DFT results

According to DFT (r2SCAN), Pt3 Zn2 (#164) has a bulk modulus of 178 GPa.